Simulation summary

As measured, ZrV2O7 (Pa-3) has an optical gap of 2.05 eV (ceramic, 298 K, UV-vis absorption).
Q: What does r2SCAN meta-GGA give for ZrV2O7 (zirconium pyrovanadate) [Pnnm]?
A: The computed energy band gap is 2.9 eV.

Q: What does rev-vdW-DF2 give for In(NO2)Cl2 [Imm2]?
A: The net magnetization is 0.0 μ_B/atom.

Task: estimate the DFT (PBEsol) result for LaCo2NiB2 [Cmmm].
Answer: lowest principal resistivity ρ_min at 300 K (phonon scattering only) 8.81 uOhm cm, maximum-to-minimum directional resistivity ratio 3.77, phonon-limited electrical resistivity at 77 K from the Ziman formula 2.43 uOhm cm, temperature coefficient of the phonon-limited resistivity at 300 K 0.384 % per K, Drude scattering time τ at 300 K 16.8 fs and unscreened plasma energy ħω_p calculated with the PBEsol functional 4.25 eV

Task: estimate the r2SCAN meta-GGA result for YNiAs [P-6m2].
Answer: average Ni 2p3/2 screening shift 0.00 eV